Calculated properties

## NiIrZrLi [F-43m, cubic]
SevenNet-l3i5 (machine-learned potential) results
cell volume per atom: 14.8 A^3/atom